DFT results

| crystal | symmetry | method | remark | SHG tensor component d12 [pm/V] | SHG tensor component d11 [pm/V] | SHG tensor component d13 [pm/V] | SHG tensor component d31 [pm/V] | SHG tensor component d32 [pm/V] | SHG tensor component d33 [pm/V] |
|---|---|---|---|---|---|---|---|---|---|
| Ge2TeS2 | Cc | r2SCAN meta-GGA | signs depend on the cell's orientation | -117 | -22.8 | 19.3 | 16.3 | 10.8 | 1.14 |